Simulation summary

When the (201) surface of CoSi (P213) (outer planes as cut: Co/Co/Si/Si at depths of 0.0/0.2/0.3/0.6 Å) is calculated with r²SCAN+rVV10//rev-vdW-DF2 (remark: not checked against measurements), the E_vac − E_F is 4.46 eV. Experiment gives CoSi (P213) a work function of 4.87 eV (polycrystal).

We ran LDA on rescaled PBEsol geometries on the (7 7 -2) facet of Ta (Im-3m, #229) (unreconstructed, vicinal to (110)) (remark: not checked against measurements) and found that its E_vac − E_F is 4.60 eV.

When bare TiN(111), ending in Ti is calculated with RPBE on r²SCAN+rVV10 geometries, the E_vac − E_F is 4.51 eV.

We ran r²SCAN+rVV10 on Ni/Mo(110) surface alloy with 0.25 ML Ni in the top layer (remark: the program warned about an electronic state; the added element's arrangement is assumed) and found that its E_vac − E_F is 4.52 eV.

When clean ZrN(100) is calculated with RPBE on r²SCAN+rVV10 geometries, the E_vac − E_F is 2.23 eV.

When Ni₂Si(012) (Pnma, #62) (outer planes as cut: Ni/Ni/Ni/Ni at depths of 0.0/0.1/0.5/0.6 Å, axes: 5.0 × 3.7 × 7.0 Å) is calculated with optB88-vdW//rev-vdW-DF2 (remark: not checked against measurements), the E_vac − E_F is 4.94 eV. When Ni2Si (Pnma) is measured, the work function is 4.9 eV.

When TiSi₂(131) (Fddd, #70) (outer planes as cut: TiSi2/TiSi/Si/TiSi2 at depths of 0.0/1.7/1.8/2.3 Å, axes: 4.8 × 8.3 × 8.5 Å) is calculated with rev-vdW-DF2 (remark: not checked against measurements; the surface reconstructs far from this termination), the E_vac − E_F is 4.17 eV. In the lab, TiSi2 (Fddd) shows a work function of 4 eV (approximate mid-value of reported values).

When Cu(111) with Ta in a quarter of its top layer is calculated with RPBE (remark: the added element's arrangement is assumed), the E_vac − E_F is 4.31 eV.